Computed values

Calculations on NbWS3Se (space group P3m1) ((0001) plane strained biaxially by +2%, remaining dimensions unchanged) with LDA yield a theoretical electronic band gap of 0.00 eV.
With PET-OMat-S (machine-learned potential), we obtain for In4B4As3Sb5 (space group Pmm2) a mean atomic volume of 24.2 Å^3/atom.
Calculations on TaNbWC3 (space group Imm2) with MACE-MPA-0 (machine-learned potential) (remark: without LO-TO splitting) yield a highest-frequency Γ mode without LO–TO splitting of 568 cm-1.
Calculations on Sc2Ge2S5 (space group P-3m1) with rVV10 yield an effective mass of electrons of 0.39 mₑ.